Computed values

| compound | symmetry | theory | result |
|---|---|---|---|
| Ta2VMoC4 | P63/mmc, no. 194 | DFT (r2SCAN) | crystal density 11.09 g cm⁻³; decomposition energy (negative if stable) 61 meV atom⁻¹; cohesion energy 7.56 eV/atom; total DOS at the Fermi energy 0.19 per eV per atom |
| W2Se3S | P-6m2, no. 187 | r²SCAN+rVV10 | crystal density 8.81 g cm⁻³; decomposition energy (negative if stable) 10 meV atom⁻¹; cohesion energy 5.34 eV/atom |